[DFT (r2SCAN)] Au3NiMg4 in P4/mmm: 400–700 nm absorption cross section per volume of a sphere in water in the small-particle limit = 11 μm²/μm³, 700–1350 nm absorption cross section per volume of a sphere in water in the small-particle limit = 2.7 μm²/μm³
[r²SCAN+rVV10] HgNaKSe2 in P2/c: first-neighbor distance r(Hg–Se) = 2.44 Å, first-neighbor distance r(Na–Se) = 2.90 Å, first-neighbor distance r(K–Se) = 3.34 Å